First-principles data

According to transition-state theory on ωB97M-V//r2SCAN+rVV10, the reaction O-Ni(C5H5)* + H2 → O-NiH* + CpH (co-reactant's ligand exchange; following O-H* + NiCp2 → O-Ni(C5H5)* + CpH; the grafted Ni is bonded to one O of the surface) on OH-terminated α-cristobalite SiO$_2$(101), 4.9 single SiOH/nm² (periodic surface cell, 1.63 nm²) (remark: r2SCAN+rVV10 missed its lab check on barriers; a spin crossing wasn't calculated; the products lie above the transition state) has a log10 of the gas-surface reaction rate in s⁻¹ per free site at a reactant gas pressure of 1 Torr and 100 °C of -14.6, a log10 of the gas-surface reaction rate in s⁻¹ per free site at a reactant gas pressure of 1 Torr and 200 °C of -10.8, a log10 of the gas-surface reaction rate in s⁻¹ per free site at a reactant gas pressure of 1 Torr and 300 °C of -8.4 and a log10 of the gas-surface reaction rate in s⁻¹ per free site at a reactant gas pressure of 1 Torr and 400 °C of -6.7.